Compound, Symmetry, Case, Functional, Remark, Mean electron mass [electron masses]
In2TeSe, R3m, -, PW91, doubtful: the gap is so narrow that the bands may be inverted, 0.07
PbCdHgZn3Se6, "Cm, No. 8", -, rev-vdW-DF2, -, 0.29
KNaSbNbO6, "F-43m, No. 216", -, r2SCAN meta-GGA, -, 0.34
Na3SbSe2S2, "Fmm2, No. 42", -, AM05, -, 0.76
CsKAg2TiTe4, "Pma2, No. 28", -, DFT-LDA, doubtful, 1.14
Cs2TeBr5Cl, I4mm, -, DFT (PBEsol), -, 0.43
ordered In0.4Sc0.6N, "C2/m, No. 12", -, r2SCAN meta-GGA, -, 0.53
In4Ga2Se3S3, "Cm, No. 8", -, PBE+D3(BJ), -, 0.24
ordered W0.5Mo0.5STe, "Cm, No. 8", -, r2SCAN meta-GGA, doubtful, 0.56
BN, "Fmm2, No. 42", "freestanding sheet, thickness of 2 layers", GLLB-SC, -, 0.50
ordered Ga0.2Al0.8As, "I-4, No. 82", -, DFT (PBEsol), doubtful, 0.32
ordered Cs2Na1.5Li0.5SiO4, "P1, No. 1", -, DFT (PBE), -, 0.42
ordered K1.5Na0.5TeO4, "P-3m1, No. 164", -, r2SCAN meta-GGA, -, 0.57
ordered ZnSn0.5Si0.5N2, "Pc, No. 7", -, GLLB-SC, -, 0.22
ordered Sr0.5Ca0.5CO3, "Pmc21, No. 26", -, r2SCAN meta-GGA, -, 1.02
ScGaAlInO6, "R3, No. 146", -, r2SCAN meta-GGA, -, 0.37
Al6GaBAs8, "P3m1, No. 156", -, MS2, -, 0.15
Cd2HfSiO6, "Cm, No. 8", -, revPBE, -, 0.30
CdTeMoO6, "P-421m, No. 113", "freestanding sheet, 1-layer slab", r2SCAN+D3(BJ), -, 1.06
ordered In0.5Ga0.5Se, "Cm, No. 8", "freestanding sheet, 1-layer slab", r2SCAN meta-GGA, -, 0.17
Na2SbPN4, "I-4, No. 82", -, DFT (PBEsol), -, 0.40
Hf4PtS8Se2, Cm, -, r2SCAN+D3(BJ)-ATM, -, 0.98
GaSe, C2/m, "sheet, 1 layer", rev-vdW-DF2, -, 0.31
ZnSnO3, C2/m, -, PBEsol+D3, -, 0.15